Crystal	Space group	Functional	Remark	Excess enthalpy over a mechanical mixture of Fm-3m CaS and Fm-3m BaS [meV per atom]
Ba<sub>3</sub>CaS<sub>4</sub>	Pm-3m, #221	PBEsol	doubtful: the cell and its end members may not have kept one structure	78.23